* KNb3O8 (Cmcm): BLYP highest phonon at Γ with LO-TO splitting 947 cm⁻¹
* SbSeI (Pnma): PBE+D3 highest phonon at Γ with LO-TO splitting 211 cm⁻¹
* γ-CuBr (#216): LDA highest phonon at Γ with LO-TO splitting 177 cm⁻¹, LO phonon at Γ 177 cm⁻¹ [experiment: zone-centre LO phonon 161 cm⁻¹ (zincblende)]
* spinel Co3O4: HSEsol highest phonon at Γ with LO-TO splitting 761 cm⁻¹
* scheelite-type SrMoO4: r²SCANh highest phonon at Γ with LO-TO splitting 935 cm⁻¹
* α-Sn (Fd-3m): r²SCANh (remark: the same as without the splitting, since it has no polar mode) highest phonon at Γ with LO-TO splitting 195 cm⁻¹ [experiment: zone-centre LO phonon 197 cm⁻¹ (α-Sn, diamond structure, degenerate with TO)]
* perovskite YTiO3 (Pnma): LDA (remark: the same as without the splitting, since it is a metal in LDA) highest phonon at Γ with LO-TO splitting 589 cm⁻¹
* rock-salt PbSe (#225): r²SCAN+rVV10 highest phonon at Γ with LO-TO splitting 148 cm⁻¹, LO phonon at Γ 148 cm⁻¹ [experiment: zone-centre LO phonon 133 cm⁻¹ (NaCl type, 300 K)]